DFT results

formula	symmetry	system	theory	remark	result
4H-SiC	P6_3mc	beryllium-for-silicon substitution next to a scandium-for-silicon substitution, 4H polytype, charge 0, spin 1/2, on the quasi-cubic site of Si and the quasi-cubic site of Si, about C1 symmetry, nucleus: Si with 3 C at 1.81 to 1.83 Å, 2.93 Å from the atom with the most spin	HSE06 hybrid DFT	-	spin density integrated over the atom's Voronoi cell 0.048 electrons; s-orbital spin population in the atom's PAW sphere 0.001 electrons; l = 1 component of the spin population in the atom's PAW sphere 0.014 electrons; N_d↑ − N_d↓ in the atom's PAW sphere 0.003 electrons
ferroelectric orthorhombic HfO2	-	nitrogen-for-oxygen substitution next to the hydrogen interstitial, charge +1, spin 1/2, on the O site with 3 Hf at a mean 2.10 Å, about C1 symmetry, nucleus: Hf with 6 O at 2.02 to 2.21 Å and 1 N at 2.49 Å, 2.49 Å from the atom with the most spin	HSE06 hybrid DFT	this charge is never the stable one; the electron may be partly the host's own	spin density integrated over the atom's Voronoi cell 0.024 electrons; l = 1 component of the spin population in the atom's PAW sphere 0.004 electrons; N_d↑ − N_d↓ in the atom's PAW sphere 0.011 electrons
diamond cubic Si	-	substitutional gold atom next to the iron interstitial, charge -1, spin 2, about Cs symmetry, nucleus: Si with 3 Si at 2.33 to 2.34 Å, 1 Au at 2.41 Å and 1 Fe at 2.88 Å, 2.88 Å from the atom with the most spin	DD-PBE0 on HSE06 geometries	the ground state is unsure	spin density integrated over the atom's Voronoi cell 0.062 electrons